Computed values

rev-vdW-DF2//r2SCAN+rVV10 predicts that the etch step (*O)3Si(OH) + HF(g) → (*O)2SiF(OH) + *OH (HF breaking the Si-O back bond) on amorphous SiO2 with 1.4 free OH per nm² (at the Si that starts bonded to O at 1.62, O at 1.63, O at 1.65 and O at 1.66 Å, whose 1.66 Å bond breaks, 1.45 nm² cell) (remark: r2SCAN+rVV10 missed its lab check on barriers; one patch of a glass that a learned potential made; one site of one small amorphous model; the surface is metastable, as it has a lower form) has a reaction barrier measured from the adsorbed initial state of 0.75 eV.